Crystal & Symmetry & Theory & Result \\
\hline
LaFeNi2 & R-3m & DFT (r2SCAN) & ρλ product along the least favorable axis 58.1 ×10⁻¹⁶ Ω m² \\
CaLa$_3$Mg$_2$ & P4/mmm, no. 123 & DFT (r2SCAN) & ρλ product along the least favorable axis 156 ×10⁻¹⁶ Ω m² \\
Hf$_{10}$Sn$_7$ & P$\bar{3}$1m, no. 162 & DFT (r2SCAN) & ρλ product along the least favorable axis 43.6 ×10⁻¹⁶ Ω m² \\
Sc3IrIn2Al3 & P-62m & DFT (r2SCAN) & ρλ product along the least favorable axis 25.6 ×10⁻¹⁶ Ω m² \\
Ca$_2$Rh$_3$IrGe$_4$ & P$\bar{4}$m2, no. 115 & DFT (r2SCAN) & ρλ product along the least favorable axis 22.8 ×10⁻¹⁶ Ω m² \\
Sc2HfAl3 & Imma & DFT (r2SCAN) & ρλ product along the least favorable axis 19.9 ×10⁻¹⁶ Ω m²; spin polarization of the current 6 % \\
TaRhP & Pnma, no. 62 & DFT (r2SCAN) & ρλ product along the least favorable axis 17.2 ×10⁻¹⁶ Ω m² \\
Sr$_2$NiAuAs$_2$ & P$\bar{6}$m2, no. 187 & DFT (r2SCAN) & ρλ product along the least favorable axis 268 ×10⁻¹⁶ Ω m² \\